TaAlW6 [P4/mmm]
functional: DFT (r2SCAN)
density: 17.01 g/cm³
mean distance to the nearest neighbour: 2.746 Å
lattice constant a: 4.485 Å
lattice constant c: 6.363 Å
mean distance from the Al site to its 8 nearest neighbours: 2.756 Å